DFT-LDA run on ScBC in P63/mmc finished: density of states within about 0.2 eV of the Fermi level = 0.119 states/eV per atom